Q: What does B2GP-PLYP-D3(BJ)//ωB97X-D3(BJ) give for the appearance of F⁺ from gaseous RhF₃ under electron impact (co-products: RhF₂ + 2 e⁻) (remark: not checked against measurements)?
A: The thermochemical reaction threshold ΔE(0 K) is 19.83 eV.

Q: What does CCSD(T)//ωB97X-D3(BJ) give for the SeBr₂⁺ + Br + 2e⁻ channel in electron ionization of gaseous SeBr₃ (remark: not checked against measurements)?
A: The thermochemical reaction threshold ΔE(0 K) is 9.57 eV.

Task: estimate the r2SCAN-D4//ωB97X-D3(BJ) result for the Cl⁻ + ReCl₄⁺ ion-pair channel of gas-phase ReCl₅ under electron impact (remark: not checked against measurements).
Answer: thermochemical reaction threshold ΔE(0 K) 7.26 eV

Q: What does CCSD(T)//ωB97X-D3(BJ) give for the gas-phase ion-pair formation e⁻ + V(OH) → V⁺ + OH⁻ + e⁻ (remark: not checked against measurements)?
A: The thermochemical reaction threshold ΔE(0 K) is 9.44 eV.

Q: What does ωB97M-V//ωB97X-D3(BJ) give for the gas-phase dissociative electron attachment e⁻ + RhCp(thf) → Rh(thf) + Cp⁻ (thf: tetrahydrofuran) (remark: not checked against measurements; a ground state's spin is unsure)?
A: The thermochemical reaction threshold ΔE(0 K) is 1.62 eV.

Q: What does r2SCAN-D4//ωB97X-D3(BJ) give for the appearance of Br⁺ from gaseous ZrOBr under electron impact (co-products: ZrO + 2 e⁻) (remark: not checked against measurements; a ground state's spin is unsure)?
A: The thermochemical reaction threshold ΔE(0 K) is 16.15 eV.

Q: What does CCSD(T)//ωB97X-D3(BJ) give for the gas-phase dissociative electron attachment e⁻ + C2H → CH⁻ + C (parent molecule: ethynyl radical) (remark: not checked against measurements)?
A: The thermochemical reaction threshold ΔE(0 K) is 6.31 eV.

Task: estimate the r2SCAN-D4//ωB97X-D3(BJ) result for the gas-phase dissociative electron attachment e⁻ + ZrCl4(NCMe) → ZrCl3(NCMe) + Cl⁻ (NCMe: acetonitrile) (remark: not checked against measurements).
Answer: thermochemical reaction threshold ΔE(0 K) 1.08 eV

Q: What does PBE0-D3(BJ)//ωB97X-D3(BJ) give for the gas-phase dissociative electron attachment e⁻ + TeH(NMe2) → Te(NMe2) + H⁻ (remark: not checked against measurements)?
A: The thermochemical reaction threshold ΔE(0 K) is 1.83 eV.

Task: estimate the CCSD(T)//ωB97X-D3(BJ) result for electron-attachment-induced PF₃ loss from gas-phase Ir(CO)(PF₃) giving Ir(CO)⁻ (remark: not checked against measurements; includes a large, rough spin-orbit shift).
Answer: thermochemical reaction threshold ΔE(0 K) 0.39 eV

Task: estimate the CCSD(T)//ωB97X-D3(BJ) result for AlHI⁻ formation by electron attachment to gas-phase AlH₂I with loss of a neutral hydrogen atom (remark: not checked against measurements).
Answer: thermochemical reaction threshold ΔE(0 K) 1.60 eV

Q: What does r2SCAN-D4//ωB97X-D3(BJ) give for the gas-phase dissociative ionization e⁻ + GeMe(CF3) → GeMe⁺ + CF3 + 2 e⁻ (remark: not checked against measurements)?
A: The thermochemical reaction threshold ΔE(0 K) is 9.73 eV.

Task: estimate the PBE0-D3(BJ)//ωB97X-D3(BJ) result for the gas-phase dissociative ionization e⁻ + SnMe2Br2 → SnMe2Br + Br⁺ + 2 e⁻ (remark: not checked against measurements).
Answer: thermochemical reaction threshold ΔE(0 K) 15.21 eV

Task: estimate the CCSD(T)//ωB97X-D3(BJ) result for the gas-phase dissociative electron attachment e⁻ + AlH2(nPr) → AlH2 + nPr⁻ (remark: not checked against measurements).
Answer: thermochemical reaction threshold ΔE(0 K) 3.31 eV

Q: What does B2GP-PLYP-D3(BJ)//ωB97X-D3(BJ) give for the gas-phase dissociative electron attachment e⁻ + InH(NH3) → In(NH3)⁻ (as loosely held pieces) + H (remark: not checked against measurements)?
A: The thermochemical reaction threshold ΔE(0 K) is 2.37 eV.

Q: What does ωB97M-V//ωB97X-D3(BJ) give for the Cl⁻ + WFCl₄⁺ ion-pair channel of gas-phase WFCl₅ under electron impact (remark: not checked against measurements)?
A: The thermochemical reaction threshold ΔE(0 K) is 7.24 eV.

Task: estimate the B2GP-PLYP-D3(BJ)//ωB97X-D3(BJ) result for the gas-phase dissociative ionization e⁻ + SiF2(OSiMe3) → SiF2 + OSiMe3⁺ (rearranged) + 2 e⁻ (remark: not checked against measurements).
Answer: thermochemical reaction threshold ΔE(0 K) 9.73 eV

Task: estimate the ωB97M-V//ωB97X-D3(BJ) result for the appearance of O⁺ from gaseous GaOBr under electron impact (co-products: GaBr + 2 e⁻) (remark: not checked against measurements).
Answer: thermochemical reaction threshold ΔE(0 K) 16.72 eV

Task: estimate the B2GP-PLYP-D3(BJ)//ωB97X-D3(BJ) result for the gas-phase dissociative ionization e⁻ + SiCl3(dmae) → SiCl3 + dmae⁺ (rearranged) + 2 e⁻ (dmae: 2-dimethylaminoethoxo) (remark: not checked against measurements).
Answer: thermochemical reaction threshold ΔE(0 K) 9.87 eV

Q: What does PBE0-D3(BJ)//ωB97X-D3(BJ) give for the appearance of Cl⁺ from gaseous IrOCl under electron impact (co-products: IrO + 2 e⁻) (remark: not checked against measurements; a ground state's spin is unsure)?
A: The thermochemical reaction threshold ΔE(0 K) is 16.96 eV.

Task: estimate the r2SCAN-D4//ωB97X-D3(BJ) result for the appearance of Br⁺ from gaseous CuBr₂ under electron impact (co-products: CuBr + 2 e⁻) (remark: not checked against measurements; the double hybrid and the other functionals disagree).
Answer: thermochemical reaction threshold ΔE(0 K) 14.61 eV

Task: estimate the PBE0-D3(BJ)//ωB97X-D3(BJ) result for the gas-phase dissociative electron attachment e⁻ + SbCl2(OMe) → SbCl(OMe) + Cl⁻ (remark: not checked against measurements).
Answer: thermochemical reaction threshold ΔE(0 K) 0.03 eV

Task: estimate the B2GP-PLYP-D3(BJ)//ωB97X-D3(BJ) result for the gas-phase dissociative electron attachment e⁻ + PH(NMe2) → PH⁻ + NMe2 (remark: not checked against measurements).
Answer: thermochemical reaction threshold ΔE(0 K) 2.01 eV

Task: estimate the PBE0-D3(BJ)//ωB97X-D3(BJ) result for the gas-phase dissociative ionization e⁻ + Si(NMe2)3(OH) → Si(NMe2)3⁺ + OH + 2 e⁻ (remark: not checked against measurements).
Answer: thermochemical reaction threshold ΔE(0 K) 10.46 eV

Task: estimate the ωB97M-V//ωB97X-D3(BJ) result for the ion-pair process e⁻ + HfCl₄(PH₃) → [HfCl₄]⁻ + [PH₃]⁺ + e⁻ (gas phase) (remark: not checked against measurements).
Answer: thermochemical reaction threshold ΔE(0 K) 9.04 eV

Task: estimate the r2SCAN-D4//ωB97X-D3(BJ) result for the gas-phase dissociative electron attachment e⁻ + IrCp(CO) → Ir(CO)⁻ + Cp (remark: not checked against measurements; a ground state's spin is unsure).
Answer: thermochemical reaction threshold ΔE(0 K) 1.94 eV

Q: What does PBE0-D3(BJ)//ωB97X-D3(BJ) give for the gas-phase ion-pair formation e⁻ + SiHMeCl2 → SiHMeCl⁺ + Cl⁻ + e⁻ (remark: not checked against measurements)?
A: The thermochemical reaction threshold ΔE(0 K) is 8.52 eV.

Task: estimate the r2SCAN-D4//ωB97X-D3(BJ) result for the dissociative (e,2e) reaction of gas-phase WCl leading to Cl⁺ and atomic W (remark: not checked against measurements; a ground state's spin is unsure).
Answer: thermochemical reaction threshold ΔE(0 K) 17.27 eV

Q: What does CCSD(T)//ωB97X-D3(BJ) give for the gas-phase ion-pair formation e⁻ + MoCl2(OEt) → MoCl(OEt)⁺ + Cl⁻ + e⁻ (remark: not checked against measurements)?
A: The thermochemical reaction threshold ΔE(0 K) is 7.93 eV.

Task: estimate the CCSD(T)//ωB97X-D3(BJ) result for the gas-phase dissociative ionization e⁻ + AsH2(NMe2) → AsH(NMe2) + H⁺ + 2 e⁻ (remark: not checked against measurements).
Answer: thermochemical reaction threshold ΔE(0 K) 16.47 eV

Task: estimate the ωB97M-V//ωB97X-D3(BJ) result for the gas-phase dissociative ionization e⁻ + IrCp(CO)(NH3) → Ir(CO)(NH3)⁺ + Cp + 2 e⁻ (remark: not checked against measurements).
Answer: thermochemical reaction threshold ΔE(0 K) 10.29 eV

Q: What does B2GP-PLYP-D3(BJ)//ωB97X-D3(BJ) give for the gas-phase ion-pair formation e⁻ + Se(OH)(OEt) → Se(OEt)⁺ + OH⁻ + e⁻ (remark: not checked against measurements)?
A: The thermochemical reaction threshold ΔE(0 K) is 9.54 eV.